formula	system	functional	remark	Bader charge of Hf (ground state) [e]	Bader charge of Hf (with the core hole, counting its charge) [e]
non-crystalline HfO₂ carrying 6.7 fluorine atoms per nm² of surface	surface Hf atom (bonded to 3 O, 3 F and H, and to C and Zn of the adsorbate; 2.6 Å below the adsorbate-free surface's top heavy atom) beside intact adsorbed ZnEt2, coverage 0.84 per nm²	r2SCAN on r2SCAN+rVV10 geometries	one small patch, and a learned potential made the glass; the surface is metastable, as it has a lower form; a bond of the surface opens	2.64	2.75